Compound, Space group, System, Functional, Remark, Result
tetragonal TiZrBa2O6, P4mm, +1% [100] uniaxial strain, DFT (LDA), -, "energy relative to the unstrained cell 1.106 meV/atom; uniaxial stress, positive in tension 2.655 GPa"
tetragonal NaSi5, P-42_1m, -, WC, "doubtful: the k-mesh, or the interpolation on it, may be too coarse", density of states within about 0.4 eV of the Fermi level 0.229 states/eV per atom